DFT results

Crystal; Space group; Case; Functional; Remark; Substitution energy [eV]
Hf3Zr2S9Se; Cm; I substituting for S (site 4 of 9), 1 in 18; r²SCAN+D3(BJ)-ATM; doubtful: it includes the strain energy of another functional's geometry; 1.06